* CaYZnSbO6 (Pc): HSE calculated least direct gap 4.68 eV, calculated band gap with spin-orbit coupling 4.68 eV
* Ga2GeTe2 (P-3m1): HSE calculated band gap 0.86 eV
* Ca3N2 (C2/m): HSE calculated band gap 2.07 eV; vs expt.: Ca3N2 (α, anti-bixbyite, Ia-3): band gap 1.55 eV
* Zr2N3H2 (R-3m): rev-vdW-DF2 formation energy -1.18 eV per atom
* BaRhPd7Bi24 (R3), (01-12) surface: r2SCAN+rVV10 surface energy 0.70 J/m²
* Al8ZnPt5Ni5Hf (I-4), (120) surface plane: r²SCAN adsorption energy of whole CH4 in r2SCAN -0.36 eV
* Ta8CaO18F6 (Pmmm): r²SCAN formation energy -3.24 eV per atom
* Sn6Co3NiTe6 (R-3), (11-20) surface plane: r²SCAN surface energy 0.71 J/m²